We ran HSE06 on an As dangling bond (backed by one As, one Ga and one In) with added OH near the interface of Al2O3 on As-terminated In0.5Ga0.5As(001) (0.9 Å into the In0.5Ga0.5As from interface 1, the upper As-terminated (001) face of In0.5Ga0.5As against Al2O3) (remark: one site in one model; a lower structure may be missing; the passivant doesn't stay bonded at the defect; the defect moves or rebonds away from this site; this method missed its lab check) and found that its Fermi level position above the In0.5Ga0.5As VBM where the stable charge state changes between -1 and -2 is 0.49 eV.